Simulation summary

Task: estimate the PET-OMat-S (machine-learned potential) result for Ba2SrPbHf4O12 [I4/mmm] (-1.6% uniaxial strain along [100]).
Answer: ΔE vs. the undeformed cell 2.716 meV per atom and uniaxial stress (+ tensile, − compressive) -3.761 GPa

Task: estimate the Vashishta (force field) result for 27R-SiC [R3m] (+1% biaxial strain in the (0001) plane, other dimensions held).
Answer: ΔE vs. the undeformed cell 3.428 meV per atom and mean in-plane normal stress in the tension-positive convention 5.109 GPa

Q: What does MACE-MPA-0 (machine-learned potential) give for the yttrium scandium indium nitride Y2Sc2InN5 [I4mm] (+2% biaxial strain in the (001) plane, other dimensions held)?
A: The ΔE vs. the undeformed cell is 12.59 meV per atom and the mean in-plane normal stress in the tension-positive convention is 7.119 GPa.

Q: What does PET-OMat-S (machine-learned potential) give for MoAg intermetallic [Cmmm] (+0.8% biaxial strain in the (001) plane)?
A: The ΔE vs. the undeformed cell is 1.850 meV per atom and the mean in-plane normal stress in the tension-positive convention is 2.188 GPa.

Q: What does PET-OMAD-S+D3(BJ) (machine-learned potential) give for the indium scandium oxide InSc3O6 [R3] (-2% biaxial strain in the (0001) plane)?
A: The ΔE vs. the undeformed cell is 10.00 meV per atom and the mean in-plane normal stress in the tension-positive convention is -6.972 GPa.

Task: estimate the MACE-MPA-0 (machine-learned potential) result for Ga5AsSb4 [Imm2] (+1.5% uniaxial strain along [100]).
Answer: ΔE vs. the undeformed cell 1.331 meV per atom and uniaxial stress (+ tensile, − compressive) 0.993 GPa

Task: estimate the EAM (force field) result for FeCo2Ni intermetallic [C2/m] (+3% uniaxial strain along [010], other dimensions held).
Answer: ΔE vs. the undeformed cell 7.848 meV per atom and uniaxial stress (+ tensile, − compressive) 7.034 GPa

Task: estimate the GGA-PBE result for InGaPSb [Pmm2] (-1.2% biaxial strain in the (100) plane).
Answer: ΔE vs. the undeformed cell 2.978 meV per atom and mean in-plane normal stress in the tension-positive convention -1.374 GPa

Q: What does LDA give for In3GaSe3S [P3m1] (+1% biaxial strain in the (0001) plane)?
A: The ΔE vs. the undeformed cell is 1.427 meV per atom and the mean in-plane normal stress in the tension-positive convention is 0.922 GPa.

Q: What does MEAM (force field) give for MnFe2CoNi8 intermetallic [P4/mmm] (-4.5% uniaxial strain along [001])?
A: The ΔE vs. the undeformed cell is 12.72 meV per atom and the uniaxial stress (+ tensile, − compressive) is -7.795 GPa.

Task: estimate the PET-OMAD-S (machine-learned potential) result for SnHfSi2O8 [Imm2] (-0.8% biaxial strain in the (001) plane).
Answer: ΔE vs. the undeformed cell 1.427 meV per atom and mean in-plane normal stress in the tension-positive convention -2.881 GPa

Q: What does PBEsol+D3(BJ) give for MgI2 [R-3m] (+1.5% biaxial strain in the (0001) plane)?
A: The ΔE vs. the undeformed cell is 2.781 meV per atom and the mean in-plane normal stress in the tension-positive convention is 0.913 GPa.

Q: What does GGA-PBE give for ZrSnS2Se2 [C2] (+3% uniaxial strain along [010], other dimensions held)?
A: The ΔE vs. the undeformed cell is 1.309 meV per atom and the uniaxial stress (+ tensile, − compressive) is 0.592 GPa.

Task: estimate the LDA result for BaPbZr2O6 [Pmm2] (+3% uniaxial strain along [001], other dimensions held).
Answer: ΔE vs. the undeformed cell 7.669 meV per atom

Task: estimate the PBE+D3(BJ) result for 2H-tin disulfide [P-3m1] (-3% uniaxial strain along [11-20]).
Answer: ΔE vs. the undeformed cell 7.805 meV per atom and uniaxial stress (+ tensile, − compressive) -3.797 GPa

Task: estimate the r²SCAN result for Rb2CsScF6 [I4/m] (-1.2% biaxial strain in the (110) plane).
Answer: ΔE vs. the undeformed cell 1.633 meV per atom and mean in-plane normal stress in the tension-positive convention -0.853 GPa

Task: estimate the GGA-PBE result for RbCdF3 (rubidium cadmium fluoride) [Pm-3m] (-0.75% biaxial strain in the (110) plane).
Answer: ΔE vs. the undeformed cell 0.760 meV per atom and mean in-plane normal stress in the tension-positive convention -0.656 GPa

Q: What does MACE-MPA-0 (machine-learned potential) give for B3 beryllium sulfide (-1.5% uniaxial strain along [001])?
A: The ΔE vs. the undeformed cell is 1.104 meV per atom and the uniaxial stress (+ tensile, − compressive) is -1.617 GPa.

Q: What does GGA-PBEsol give for cuprite cuprous oxide (-1.5% uniaxial strain along [111])?
A: The ΔE vs. the undeformed cell is 0.129 meV per atom and the uniaxial stress (+ tensile, − compressive) is -0.124 GPa.

Task: estimate the GFN1-xTB (tight binding) result for wurtzite InN [P63mc] (-0.75% biaxial strain in the (0001) plane).
Answer: ΔE vs. the undeformed cell 0.810 meV per atom and mean in-plane normal stress in the tension-positive convention -1.002 GPa

Q: What does LDA give for Si3Sn [P-4m2] (+0.8% biaxial strain in the (001) plane)?
A: The ΔE vs. the undeformed cell is 1.213 meV per atom and the mean in-plane normal stress in the tension-positive convention is 1.053 GPa.

Task: estimate the GGA-PBEsol result for the tungsten molybdenum oxide WMoO6 [P21] (+1.12% shear strain between [100] and [010]).
Answer: ΔE vs. the undeformed cell 0.247 meV per atom and shear stress component 0.630 GPa

Task: estimate the GGA-PBEsol result for the indium lead phosphide In2PbP2 [Cmcm] (-0.8% uniaxial strain along [100]).
Answer: ΔE vs. the undeformed cell 0.686 meV per atom and uniaxial stress (+ tensile, − compressive) -1.016 GPa

Task: estimate the GGA-PBE result for the rubidium platinum sulfide Rb2PtS2 [Immm] (-1.5% biaxial strain in the (001) plane).
Answer: ΔE vs. the undeformed cell 3.942 meV per atom and mean in-plane normal stress in the tension-positive convention -1.481 GPa

Q: What does MACE-MPA-0+D3(BJ) (machine-learned potential) give for the barium strontium zirconium oxide BaSrZr2O6 [P4/mmm] (-2.4% biaxial strain in the (110) plane)?
A: The ΔE vs. the undeformed cell is 16.90 meV per atom and the mean in-plane normal stress in the tension-positive convention is -7.891 GPa.

Task: estimate the MACE-MPA-0 (machine-learned potential) result for ScNbNi2 intermetallic [Pm] (-3% uniaxial strain along [001]).
Answer: ΔE vs. the undeformed cell 2.698 meV per atom and uniaxial stress (+ tensile, − compressive) -1.903 GPa

Task: estimate the GGA-PBEsol result for rock-salt tin telluride [Fm-3m] (+2.25% biaxial strain in the (0001) plane, other dimensions held).
Answer: ΔE vs. the undeformed cell 9.647 meV per atom and mean in-plane normal stress in the tension-positive convention 2.133 GPa

Task: estimate the PET-OMAD-S (machine-learned potential) result for Cr4ZnSiC2 [P-6m2] (+1.6% biaxial strain in the (0001) plane, other dimensions held).
Answer: ΔE vs. the undeformed cell 7.065 meV per atom and mean in-plane normal stress in the tension-positive convention 6.457 GPa

Task: estimate the GGA-PBE result for a free-standing 2D crystal of SnSe2 (tin diselenide) (-1.5% biaxial strain in its plane).
Answer: ΔE vs. the undeformed cell 4.807 meV per atom and average in-plane stress (tensile positive) -1.207 N/m

Task: estimate the Tersoff (force field) result for GeSi5 [Cm] (+2.4% biaxial strain in the (001) plane).
Answer: ΔE vs. the undeformed cell 11.88 meV per atom and mean in-plane normal stress in the tension-positive convention 3.470 GPa

Q: What does SevenNet-0 (machine-learned potential) give for a free-standing 2D crystal of ZrSeTe (+3% biaxial strain in its plane)?
A: The ΔE vs. the undeformed cell is 9.384 meV per atom and the average in-plane stress (tensile positive) is 1.060 N/m.

Q: What does GGA-PBEsol give for AlInN2 [R3m] (+1% biaxial strain in the (0001) plane)?
A: The ΔE vs. the undeformed cell is 2.625 meV per atom and the mean in-plane normal stress in the tension-positive convention is 3.261 GPa.